Computed values

Crystal	Symmetry	Theory	Result
MnAt<sub>2</sub>	No. 164	r²SCAN+rVV10	magnetic moment per atom 0.00 Bohr magnetons per atom
Ag<sub>2</sub>CdSiTe<sub>4</sub>	No. 121	r²SCAN+rVV10	band gap pressure coefficient 54.1 meV/GPa; calculated hydrostatic deformation potential of the gap (dE_g/dlnV) -2.59 eV; calculated volume deformation potential of the minimum direct band gap -2.59 eV; bulk modulus under hydrostatic loading 47.9 GPa